crystal & system & theory & remark & result \\
\hline
CH₃C adlayer on the N/Ti-terminated TiN(100) surface & 1.07 nm² cell & r²SCAN+rVV10//rev-vdW-DF2 & not checked against measurements & average formation energy per adsorbate at a coverage of 7.5 nm⁻², relative to gas-phase CH₄ and H₂ 3.26 eV; average formation energy per adsorbate at a coverage of 8.4 nm⁻², relative to gas-phase CH₄ and H₂ 3.36 eV; average formation energy per adsorbate at a coverage of 9.3 nm⁻², relative to gas-phase CH₄ and H₂ 3.50 eV; average formation energy per adsorbate at a coverage of 11.2 nm⁻², relative to gas-phase CH₄ and H₂ 3.71 eV \\
N(CH₃)₂ adlayer on the Ni/Si-terminated NiSi(111) surface & 1.16 nm² cell & optB88-vdW//rev-vdW-DF2 & not checked against measurements; the surface itself rearranges; a forced packing, past saturation & adsorbate formation energy, averaged over all adsorbates at 6.0/nm², with respect to CH₄(g), NH₃(g) and H₂(g) 1.47 eV; adsorbate formation energy, averaged over all adsorbates at 6.9/nm², with respect to CH₄(g), NH₃(g) and H₂(g) 1.97 eV \\
atomic I adlayer on Si-terminated C49-TiSi₂(021) (a < c < b) & 1.36 nm² cell & rev-vdW-DF2 & not checked against measurements & mean formation energy per adsorbate at 6.6 per nm², against I2(g) -1.43 eV; mean formation energy per adsorbate at 7.4 per nm², against I2(g) -1.35 eV \\
Si-terminated ZrSi₂(021) surface with an adsorbed layer of atomic nitrogen (lattice constants c < a < b) & 0.92 nm² cell & optB88-vdW//rev-vdW-DF2 & not checked against measurements; the surface itself rearranges; lies above a mixture of thinner and denser layers in rev-vdW-DF2 & mean formation energy per adsorbate at 6.6 per nm², against N₂(g) -1.07 eV; mean formation energy per adsorbate at 8.7 per nm², against N₂(g) -1.03 eV; mean formation energy per adsorbate at 10.9 per nm², against N₂(g) -1.12 eV; mean formation energy per adsorbate at 16.4 per nm², against N₂(g) -1.11 eV \\
N(CH₃)₂ adlayer on the Si-terminated PtSi(011) surface (axes b < a < c) & 1.58 nm² cell & RPBE//rev-vdW-DF2 & not checked against measurements & adsorbate formation energy, averaged over all adsorbates at 5.1/nm², with respect to CH₄(g), NH₃(g) and H₂(g) 1.86 eV \\
adlayer of TiCp on Si-terminated TiSi(210) (axes b < c < a) & 0.97 nm² cell & rev-vdW-DF2 & not checked against measurements & average formation energy per adsorbate at a coverage of 1.0 nm⁻², relative to bulk Ti and gas-phase CH₄ and H₂ 4.21 eV; average formation energy per adsorbate at a coverage of 2.1 nm⁻², relative to bulk Ti and gas-phase CH₄ and H₂ 4.15 eV; average formation energy per adsorbate at a coverage of 4.1 nm⁻², relative to bulk Ti and gas-phase CH₄ and H₂ 4.16 eV \\
atomic Cl overlayer on the mixed Sc/Si termination of ScSi(010) (axis convention c < a < b) & 1.16 nm² cell & optB88-vdW//rev-vdW-DF2 & not checked against measurements; the program warned about an electronic state & mean formation energy per adsorbate at 0.9 per nm², against Cl₂(g) -3.51 eV; mean formation energy per adsorbate at 3.4 per nm², against Cl₂(g) -3.46 eV; mean formation energy per adsorbate at 5.2 per nm², against Cl₂(g) -3.30 eV; mean formation energy per adsorbate at 6.9 per nm², against Cl₂(g) -3.20 eV; mean formation energy per adsorbate at 7.7 per nm², against Cl₂(g) -3.02 eV \\
an adlayer of WCp on W(110) & 1.78 nm² cell & RPBE//rev-vdW-DF2 & not checked against measurements; lies above a mixture of thinner and denser layers in rev-vdW-DF2 & average formation energy per adsorbate at a coverage of 1.1 nm⁻², relative to bulk W and gas-phase CH₄ and H₂ 5.92 eV \\